- Mn4VTi5 (space group P4/mmm): r²SCAN + spin-orbit coupling spin magnetisation 0.19 T
- RuNi4Nb (space group F-43m): r²SCAN + spin-orbit coupling spin magnetisation 0.33 T
- AgV4Se8 (space group F-43m): r²SCAN + spin-orbit coupling spin magnetisation 0.25 T
- IrFe2Ti (space group F-43m): r²SCAN + spin-orbit coupling spin magnetisation 1.10 T
- N2H8NaCrF6 (space group Fm-3m): r²SCAN + spin-orbit coupling spin magnetisation 0.23 T
- Co4FeTi3 (space group P4/mmm): r²SCAN + spin-orbit coupling spin magnetisation 0.84 T
- Fe10ScSi2 (space group Immm): r²SCAN + spin-orbit coupling spin magnetisation 1.69 T
- CoMnZrSi2 (space group I-4m2): r²SCAN + spin-orbit coupling spin magnetisation 0.73 T
- AgMnCr4S8 (space group F-43m): r²SCAN + spin-orbit coupling spin magnetisation 0.72 T
- MnFeNiSi (space group F-43m): r²SCAN + spin-orbit coupling spin magnetisation 1.31 T
- VMn2Al3 (space group P4mm): r²SCAN + spin-orbit coupling spin magnetisation 0.33 T
- Fe3Nb (space group Fm-3m): r²SCAN + spin-orbit coupling spin magnetisation 1.31 T
- Co3MnC (space group Pm-3m): r²SCAN + spin-orbit coupling spin magnetisation 1.70 T
- TiMoTe3F (space group P3m1): r²SCAN + spin-orbit coupling spin magnetisation 0.09 T
- NiPd3 (space group Pm-3m): r²SCAN + spin-orbit coupling spin magnetisation 0.41 T
- YHf2Fe9 (space group R-3m): r²SCAN + spin-orbit coupling spin magnetisation 1.23 T